DFT results

Q: What does PBEsol give for RhPt2Ga2 (P-3m1)?
A: The softest optical mode frequency at q = 0 (negative if unstable) is 97.04 cm-1.

Q: What does r2SCAN+D3(BJ) give for Bi2S2Te (C2/m) (+1.5% uniaxial strain along [100], other dimensions held)?
A: The softest optical mode frequency at q = 0 (negative if unstable) is 42.78 cm-1.

Q: What does HISS give for ordered LiAlSe0.5S1.5 (C2)?
A: The softest optical mode frequency at q = 0 (negative if unstable) is 112.3 cm-1.

Task: estimate the GAM result for Ti3Pb (P63/mmc).
Answer: softest optical mode frequency at q = 0 (negative if unstable) 71.25 cm-1

Q: What does rVV10 give for HfVSnS6 (R3)?
A: The softest optical mode frequency at q = 0 (negative if unstable) is 54.18 cm-1.

Task: estimate the HSE06 result for TiP (P-6m2).
Answer: softest optical mode frequency at q = 0 (negative if unstable) 320.5 cm-1

Task: estimate the PET-MAD-S 1.6 (machine-learned potential) result for TiTaAlN (P-6m2).
Answer: softest optical mode frequency at q = 0 (negative if unstable) 67.24 cm-1

Task: estimate the r²SCAN result for La4Ag3Zn (P4/mmm) (at 2 GPa).
Answer: softest optical mode frequency at q = 0 (negative if unstable) 39.09 cm-1

Task: estimate the MACE-MPA-0 (machine-learned potential) result for AlB2-type CrB2 (+2.25% (11-20) biaxial strain).
Answer: softest optical mode frequency at q = 0 (negative if unstable) 338.9 cm-1

Task: estimate the PBEsol result for Cu3Al (I4/mmm).
Answer: softest optical mode frequency at q = 0 (negative if unstable) 153.0 cm-1

Task: estimate the r²SCAN result for ZrTiNb4Mo6 (C2/m).
Answer: softest optical mode frequency at q = 0 (negative if unstable) 126.3 cm-1

Task: estimate the PBEsol result for Ag2ZnSnS4 (I-42m) (+1.5% biaxial strain in the (001) plane, other dimensions held).
Answer: softest optical mode frequency at q = 0 (negative if unstable) 48.67 cm-1

Q: What does PET-MAD-S 1.6 (machine-learned potential) give for FrRbAg2Te2 (P-3m1) (shear strain of +2.25% between the [11-20] and [1-100] directions)?
A: The softest optical mode frequency at q = 0 (negative if unstable) is 32.16 cm-1.

Task: estimate the vdW-DF3-opt2 result for Cs2MgGeCl6 (Fm-3m).
Answer: softest optical mode frequency at q = 0 (negative if unstable) 48.61 cm-1

Task: estimate the PBEsol result for AuSi2P3 (Imm2).
Answer: softest optical mode frequency at q = 0 (negative if unstable) 46.49 cm-1, Tr(κ_L)/3 at room temperature 7.862 W/m·K and direction-averaged lattice contribution to the thermal conductivity at room temperature with every element isotopically pure 7.915 W/m·K

Q: What does PBEsol give for orthorhombic LaInO3?
A: The softest optical mode frequency at q = 0 (negative if unstable) is 66.99 cm-1, the ε_∞ (isotropic average) is 4.949 and the zero-frequency electronic refractive index (directional average) is 2.225.

Task: estimate the r2SCAN+D3(BJ) result for InTe (R3m) ((0001) in-plane biaxial strain of -4.5%, no out-of-plane cell relaxation).
Answer: softest optical mode frequency at q = 0 (negative if unstable) 34.88 cm-1

Q: What does r²SCAN give for CdIn2SnAs4 (I-42m)?
A: The softest optical mode frequency at q = 0 (negative if unstable) is 49.27 cm-1, the Tr(κ_L)/3 at room temperature is 13.19 W/m·K, the κ_ph(300 K) perpendicular to the c axis is 13.12 W/m·K, the c-axis κ_lat at room temperature is 13.33 W/m·K and the direction-averaged lattice contribution to the thermal conductivity at room temperature with every element isotopically pure is 13.37 W/m·K.

Task: estimate the PBEsol result for Ba2Au2SnSbGe4 (Amm2).
Answer: softest optical mode frequency at q = 0 (negative if unstable) 51.56 cm-1

Task: estimate the PET-MAD-S 1.6+D3(BJ) (machine-learned potential) result for Ba2SrAs2O8 (R-3m).
Answer: softest optical mode frequency at q = 0 (negative if unstable) -29.53 cm-1

Task: estimate the HSE06+D3 result for BiSeBr (P63mc).
Answer: softest optical mode frequency at q = 0 (negative if unstable) 12.89 cm-1

Task: estimate the HISS result for Y2OsAgC (P4/mmm).
Answer: softest optical mode frequency at q = 0 (negative if unstable) 49.07 cm-1

Task: estimate the PBEsol result for Li4Pd4Ge (I4/mmm).
Answer: softest optical mode frequency at q = 0 (negative if unstable) 92.04 cm-1

Task: estimate the LDA result for Ge2Bi2O5 (P-3m1).
Answer: softest optical mode frequency at q = 0 (negative if unstable) -240.2 cm-1